DFT results

antiperovskite Ca3PbO in Pm-3m
functional: DFT-PBE
lowest zone-centre optic mode frequency (negative when imaginary): 87.57 cm⁻¹

vacancy-ordered double perovskite cesium tellurium chloride, [110] axis strained by -1.5%, remaining dimensions unchanged
functional: DFT-PBEsol
lowest zone-centre optic mode frequency (negative when imaginary): 43.52 cm⁻¹
one-third of the trace of the high-frequency dielectric tensor: 3.442
long-wavelength index of refraction (isotropic average): 1.855

tetragonal PbTiO3 in P4mm
functional: DFT-PBEsol
lowest zone-centre optic mode frequency (negative when imaginary): 89.30 cm⁻¹
one-third of the trace of the high-frequency dielectric tensor: 7.190
experiment: electronic permittivity = 7 (300 K)

trigonal indium sulfide in P3̄m1, #164
functional: PBE+D3(BJ)
lowest zone-centre optic mode frequency (negative when imaginary): -90.34 cm⁻¹

Si₄Ti₂VZr in Pmmm, #47
functional: PET-OMat-S (machine-learned potential)
lowest zone-centre optic mode frequency (negative when imaginary): -34.97 cm⁻¹

Cr₄GeS₈ in F4̄3m, #216
functional: PET-OMat-S (machine-learned potential)
lowest zone-centre optic mode frequency (negative when imaginary): 140.2 cm⁻¹

ordered Hf₀.₆Zr₀.₄N in Immm, #71
functional: PET-OMAD-S (machine-learned potential)
lowest zone-centre optic mode frequency (negative when imaginary): 111.1 cm⁻¹

alpha-lithium aluminate, (0001) biaxial strain, ε = +2.4%
functional: DFT-PBEsol
lowest zone-centre optic mode frequency (negative when imaginary): 235.4 cm⁻¹
one-third of the trace of the high-frequency dielectric tensor: 3.157
long-wavelength index of refraction (isotropic average): 1.777
birefringence n∥ − n⊥ relative to the optic axis: -0.071
experiment: unstrained LiAlO2 (orthorhombic, Pna21): refractive index = 1.604 (at 589 nm, least principal value)

B₂CoFe in P2₁/m, #11
functional: PET-OMat-S (machine-learned potential)
lowest zone-centre optic mode frequency (negative when imaginary): 191.7 cm⁻¹

cubic silver oxide, (001) biaxial strain, ε = +0.8%
functional: DFT-PBEsol
lowest zone-centre optic mode frequency (negative when imaginary): 42.39 cm⁻¹

ZnTiCS in R3m
functional: SevenNet-l3i5 (machine-learned potential)
lowest zone-centre optic mode frequency (negative when imaginary): 88.37 cm⁻¹

SbTaSe4 in Cmmm
functional: DFT-PBEsol
lowest zone-centre optic mode frequency (negative when imaginary): -88.54 cm⁻¹

Ag₂InO₄Sc in P3̄m1, #164
functional: MACE-MPA-0 (machine-learned potential)
lowest zone-centre optic mode frequency (negative when imaginary): 34.00 cm⁻¹

HfN₂Ta in P6̄m2, #187, at 8 GPa
functional: DFT-PBEsol
lowest zone-centre optic mode frequency (negative when imaginary): 125.5 cm⁻¹

akimotoite (magnesium metasilicate) in R3̄, #148, (0001) biaxial strain, ε = +3%
functional: MACE-MPA-0 (machine-learned potential)
lowest zone-centre optic mode frequency (negative when imaginary): 253.6 cm⁻¹

MoTe2, sheet
functional: PET-OMat-S (machine-learned potential)
lowest zone-centre optic mode frequency (negative when imaginary): 114.5 cm⁻¹